First-principles data

Formula & Space group & Functional & Result & experiment \\
\hline
rhombohedral InBNAs & R3m, no. 160 & PET-OMat-S (machine-learned potential) & elastic constant C$_{44}$ 26.13 GPa & - \\
cubic NbCd$_3$ & Pm$\bar{3}$m, no. 221 & PBE & elastic constant C$_{44}$ 59.76 GPa; polycrystalline Poisson's ratio ν (Hill average) 0.286; v$_L$ (polycrystal) 4.191 km s⁻¹; transverse sound velocity v$_t$ of the polycrystalline aggregate 2.295 km s⁻¹; Debye temperature Θ$_D$ from the average sound velocity 279.4 K & - \\
3C-silver & - & PBEsol & elastic constant C$_{44}$ 53.59 GPa; polycrystalline Poisson's ratio ν (Hill average) 0.365; v$_L$ (polycrystal) 3.920 km s⁻¹; transverse sound velocity v$_t$ of the polycrystalline aggregate 1.807 km s⁻¹; Debye temperature Θ$_D$ from the average sound velocity 237.4 K & C44 = 46.1 GPa (A1, single crystal, 298 K, adiabatic), Poisson's ratio = 0.367 (fcc), longitudinal speed of sound = 3.636 km/s (298 K), transverse speed of sound = 1.6 km/s (isotropic), Debye temperature = 215 K (fcc, 298 K) \\
tetragonal Ba$_2$ScTaO$_6$ & P4/mmm, no. 123 & SevenNet-l3i5 (machine-learned potential) & elastic constant C$_{44}$ 82.79 GPa; polycrystalline Poisson's ratio ν (Hill average) 0.241; v$_L$ (polycrystal) 6.136 km s⁻¹; transverse sound velocity v$_t$ of the polycrystalline aggregate 3.583 km s⁻¹; Debye temperature Θ$_D$ from the average sound velocity 485.6 K & - \\
tetragonal Pt$_4$AgAuIn$_2$ & P4/mmm, no. 123 & PET-OMat-S (machine-learned potential) & elastic constant C$_{44}$ 60.14 GPa & - \\
tetragonal BaPdCdGa$_2$ & P4/nmm, no. 129 & MACE-MPA-0 (machine-learned potential) & elastic constant C$_{44}$ 23.57 GPa & - \\
rhombohedral PbCdSeTe & R3m, no. 160 & PBEsol & elastic constant C$_{44}$ 26.47 GPa; polycrystalline Poisson's ratio ν (Hill average) 0.326; v$_L$ (polycrystal) 3.274 km s⁻¹; transverse sound velocity v$_t$ of the polycrystalline aggregate 1.664 km s⁻¹; Debye temperature Θ$_D$ from the average sound velocity 183.7 K & - \\
KBe2BO3Cl2 & R32 & SevenNet-l3i5 (machine-learned potential) & elastic constant C$_{44}$ 15.25 GPa; polycrystalline Poisson's ratio ν (Hill average) 0.239; v$_L$ (polycrystal) 6.553 km s⁻¹; transverse sound velocity v$_t$ of the polycrystalline aggregate 3.836 km s⁻¹; Debye temperature Θ$_D$ from the average sound velocity 493.6 K & - \\
rhombohedral ordered In$_{0.5}$GaAl$_{0.5}$S$_3$ & R3, no. 146 & MACE-MPA-0 (machine-learned potential) & elastic constant C$_{44}$ 12.73 GPa; polycrystalline Poisson's ratio ν (Hill average) 0.378; v$_L$ (polycrystal) 5.144 km s⁻¹; transverse sound velocity v$_t$ of the polycrystalline aggregate 2.279 km s⁻¹; Debye temperature Θ$_D$ from the average sound velocity 284.8 K & - \\
trigonal ordered In$_{0.75}$Ga$_{0.25}$Se$_{0.75}$S$_{0.25}$ & P3m1, no. 156 & PET-OMAD-S+D3(BJ) (machine-learned potential) & elastic constant C$_{44}$ 13.73 GPa; polycrystalline Poisson's ratio ν (Hill average) 0.277 & - \\
Sb2SSeTe & #160 & PET-OMAD-S+D3(BJ) (machine-learned potential) & elastic constant C$_{44}$ 40.94 GPa & - \\
tetragonal ordered Sn$_{0.1}$Si$_{0.4}$Ge$_{0.5}$ & I$\bar{4}$, no. 82 & PET-MAD-S 1.6 (machine-learned potential) & elastic constant C$_{44}$ 52.62 GPa; polycrystalline Poisson's ratio ν (Hill average) 0.253; Vickers hardness H$_V$ from an empirical formula 6.437 GPa; v$_L$ (polycrystal) 5.438 km s⁻¹; transverse sound velocity v$_t$ of the polycrystalline aggregate 3.128 km s⁻¹; Debye temperature Θ$_D$ from the average sound velocity 365.6 K & - \\